DFT results

According to HSE06, a (011)-oriented SbN<sub>2</sub>F<sub>5</sub> surface in #71 (F termination above F and SbF, from the bulk band edges) has a conduction band minimum below the vacuum level of 5.49 eV. At the HSE06 level, interstitial Bi in Y3BiO7 in P-1 shows an ε(+3/+1) − E<sub>v</sub> of 1.40 eV and an E<sub>c</sub> − ε(+3/+1) of 1.65 eV. According to HSE06, hydrogen diffusing interstitially in zircon-type ZrSiO<sub>4</sub> (q = -1) has an E<sub>mig</sub> for 3D diffusion of 0.41 eV. At the r²SCAN with HSE06 band edges level, a tantalum-on-scandium antisite defect (Ta<sub>Sc</sub>) in ScTaO<sub>4</sub> (scandium orthotantalate) in #30 (under the most favorable growth conditions for the defect) (remark: further charges may be stable) shows a defect formation energy with E<sub>F</sub> halfway between the VBM and CBM of -2.85 eV. At the HSE06 level, a lithium-on-magnesium substitution (Li<sub>Mg</sub>) in inverse spinel magnesium gallium oxide in #74 (remark: further charges may be stable) shows an acceptor ionization energy (0/-1) of 0.96 eV and an E<sub>c</sub> − ε(0/-1) of 3.59 eV. According to HSE06, hydrogen in an interstitial position (H<sub>i</sub>) in Sn<sub>3</sub>O<sub>4</sub> (tritin tetraoxide) in #135 has an ε(+1/-1) − E<sub>v</sub> of 1.75 eV and an E<sub>c</sub> − ε(+1/-1) of 0.61 eV. According to r²SCAN+rVV10, a (101)-oriented ordered In<sub>0.5</sub>Al<sub>0.5</sub>Bi surface in #122 (a half-occupied layer of Bi termination above In) has a Δz of surface Bi (positive away from the slab center) of -0.28 angstrom. At the HSE06 level, a vacancy–zinc defect pair (V<sub>In</sub>–Zn<sub>Ga</sub>) in InGaZnO<sub>4</sub> (indium gallium zinc oxide) in #10 (ordered arrangement of the alloy atoms) (remark: the host may rearrange around Zn_Ga–v_In(-1); Zn_Ga–v_In can rearrange into a lower defect) shows an ε(-1/-3) − E<sub>v</sub> of 1.77 eV and an E<sub>c</sub> − ε(-1/-3) of 1.22 eV. According to HSE06, a thulium-on-barium substitution (Tm<sub>Ba</sub>) in BaZn<sub>2</sub>O<sub>3</sub> in #71 (remark: 4f levels left out) has an ε(+1/0) − E<sub>v</sub> of 3.15 eV and a donor ionization energy (+1/0) of 0.00 eV. According to r2SCAN, a (10-11)-oriented Hf<sub>5</sub>CN<sub>4</sub> surface in #166 (a half-occupied layer of Hf termination above N, Hf, N, Hf and C) has a specific surface energy of 2.56 J/m². At the r2SCAN level, a (211)-oriented cubic SrMn<sub>7</sub>O<sub>12</sub> surface (O termination above SrMn (out of SrMn<sub>3</sub>), O, O and O and, on the other side, O termination above 2 Mn (out of SrMn<sub>3</sub>) and O) shows a surface energy γ̄ (mean of top and bottom surfaces) of 1.33 J/m² and an average tensile surface stress (τ<sub>11</sub> + τ<sub>22</sub>)/2 of 1.2 N/m. According to PBE0, a tin-on-hafnium substitution (Sn<sub>Hf</sub>) in monoclinic hafnium dioxide has a metastable acceptor ionization energy (0/-1) of 5.17 eV and a metastable ε(-1/-2) − E<sub>v</sub> of 4.71 eV.